Q: What does DFT-r2SCAN give for orthorhombic NbCo6Ag5 (space group Cmmm, #65) (remark: doubtful)?
A: The bulk modulus is 129 GPa.